We ran GGA-PBE on AlScInN3 [No. 44] and found that its CBM effective mass is 0.53 m0.